First-principles data

When In diffusion in bulk hcp Ru is calculated with DFT-PBEsol (remark: the same calculation in r2SCAN missed its lab check), the energy of the substitutional In above the most stable state of In there is 0.00 eV and the energy of the pair of substitutional In and a vacancy on Ru sites above the most stable state of In there is 2.49 eV. We ran DFT-PBEsol on In diffusion along the Si-terminated 3C-SiC(111)/Cu(111) coincidence interface (13:9 supercell match, relative rotation 13.9°, with the strain (-1.4% and -1.4%) applied to SiC) (remark: the same calculation in r2SCAN missed its lab check; an idealized interface) and found that its energy of the substitutional In above the most stable state of In there is 0.00 eV and its energy of the pair of substitutional In and a vacancy on Cu sites above the most stable state of In there is 0.79 eV.